Calculated properties

Q: What does BSE on r²SCAN give for nitronium hexafluoroantimonate ((NO2)SbF6) (Cmmm)?
A: The oxygen K-edge XANES linear dichroic signal is 11.52 Mb and the Bethe-Salpeter exciton binding energy Eb of the first O 1s absorption peak is 8.2 eV.